Task: estimate the r2SCAN result for Hf<sub>2</sub>ScN (#160).
Answer: formation energy from the elements -1.1 eV/atom